| crystal | space group | case | functional | remark | result |
|---|---|---|---|---|---|
| HfNiSi3 | Cmmm | (100) surface, 3.9 Å film | r2SCAN | - | calculated band-gap energy 0.0 eV |
| scandium lead hafnium oxide Sc₂PbHfO₆ | R3, no. 146 | - | PBEsol | - | calculated maximum gap around the Fermi energy 3.125 eV; calculated E_LUMO − E_HOMO 3.125 eV |
| K2SBr3Cl3 | Fmm2 | - | PBEsol+D3(BJ) | - | enthalpy of mixing ΔH_mix from the Fm3̄m end members K₂SCl₆ and K₂SBr₆ 6.999 meV atom⁻¹ |
| calcium palladium ruthenium germanide CaPdRuGe₂ | I4̄m2, no. 119 | neutral Geᵢ, vs. pure elements, 25 atoms/cell | PBEsol | - | energy of formation 3.3 eV |
| intermetallic Sr₂MgAu₃Al₄ | C222, no. 21 | Pb_Al (site 1 of 3), substitution level 1/12 | r2SCAN-L | - | density of states within about 0.4 eV of the Fermi energy 0.475 states/eV per atom |
| Na6P2SbSe7 | Cm | close pair | PBEsol | - | binding energy Eb of the defect pair (negative for attraction) -0.990 eV |
| zirconium cobalt arsenide ZrCo₂As₂ | P4/nmm, no. 129 | (100) surface plane, 5.9-Å-thick slab | PBEsol | - | surface energy γ 1.4 J m-2 |
| silver tin antimonide Ag₁₂SnSb₃ | Fmm2, no. 42 | - | PET-OMat-S (machine-learned potential) | - | atomic volume 20 Å³/atom |
| zirconium rhodium antimonide ZrRhSb | F4̄3m, no. 216 | Pb_Sb, 25% Pb substitution | HSE06 | - | calculated E_LUMO − E_HOMO 0.000 eV |
| tantalum molybdenum silicide TaMo₂Si₆ | C2/m, no. 12 | (100) surface plane, 17.8-Å-thick slab | PBEsol | - | density of states within about 0.2 eV of the Fermi energy 0.331 states/eV per atom |
| PbAt₂ | R3̄m, no. 166 | free-standing 2D crystal, 3 monolayers | r2SCAN+rVV10 | - | cleaving energy 0.2 J m-2 |
| Mg3ScNi4 | P4/mmm | (110) surface, 10.9 Å film | HSE06 | - | WF 4.0 eV |
| niobium cobalt phosphide NbCoP | Pnma, no. 62 | (010) surface plane, 7.1-Å-thick slab | r2SCAN | - | density of states within about 0.2 eV of the Fermi energy 0.875 states/eV per atom |
| As2Se3 | P-3m1 | sheet, 3 layers | MS1 | - | electron band mass 0.10 m₀ |
| AgZrPO₅ | C2/c, no. 15 | As_P, substitution level 1/4 | HSE06 | - | lattice parameter a 7.274 Å; b-axis lattice constant 8.779 Å; unit-cell parameter c 7.682 Å; avg. dopant–NN distance (4 neighbors) 1.681 Å; relative change in mean atomic volume 1.453 % |
| Cd4HgO5 | I4/m | (001) surface, 9.4 Å film | PBEsol | doubtful | WF 5.0 eV |